Task: estimate the DFT-r2SCAN result for KVO2(OH)2 in P21.
Answer: electron self-trapping energy 1.60 eV, depth of the self-trapped electron's level 3.53 eV and depth of the level of an electron self-trapped on V 3.53 eV

Task: estimate the DFT-r2SCAN result for CsScW2O8 in #164.
Answer: electron self-trapping energy 0.43 eV, depth of the self-trapped electron's level 1.77 eV and depth of the level of an electron self-trapped on W 1.77 eV

Q: What does r2SCAN+rVV10 give for Cs3ScICl5 in #15?
A: The electron self-trapping energy is 0.63 eV and the depth of the self-trapped electron's level is 1.36 eV.

Q: What does DFT-r2SCAN give for β-MgMoO4?
A: The electron self-trapping energy is 0.89 eV, the depth of the self-trapped electron's level is 2.03 eV and the depth of the level of an electron self-trapped on Mo is 2.03 eV.

Task: estimate the DFT-r2SCAN result for Na2MoO4 in C2/c.
Answer: electron self-trapping energy 0.89 eV, depth of the self-trapped electron's level 2.05 eV and depth of the level of an electron self-trapped on Mo 2.05 eV

Q: What does DFT-r2SCAN give for KVTeO5 in #14?
A: The electron self-trapping energy is 1.25 eV, the depth of the self-trapped electron's level is 2.62 eV and the depth of the level of an electron self-trapped on V is 2.62 eV.

Q: What does DFT-r2SCAN give for KSrVO4 in #62?
A: The electron self-trapping energy is 1.00 eV, the depth of the self-trapped electron's level is 2.14 eV and the depth of the level of an electron self-trapped on V is 2.14 eV.

Task: estimate the DFT-r2SCAN result for K3YV2O8 in P-3m1.
Answer: electron self-trapping energy 0.76 eV and depth of the self-trapped electron's level 1.97 eV

Task: estimate the DFT-r2SCAN result for Sr2LaVO6 in Cmc21.
Answer: electron self-trapping energy 0.97 eV and depth of the self-trapped electron's level 2.01 eV

Task: estimate the DFT-r2SCAN result for triclinic BiTaO4 (remark: no self-trapped carrier was found).
Answer: electron self-trapping energy 0.00 eV

Task: estimate the DFT-r2SCAN result for KAcMo2O8 in #82.
Answer: electron self-trapping energy 0.81 eV, depth of the self-trapped electron's level 1.88 eV and depth of the level of an electron self-trapped on Mo 1.88 eV

Q: What does DFT-r2SCAN give for Al2Mo3O12 in R-3?
A: The electron self-trapping energy is 0.90 eV, the depth of the self-trapped electron's level is 2.06 eV and the depth of the level of an electron self-trapped on Mo is 2.06 eV.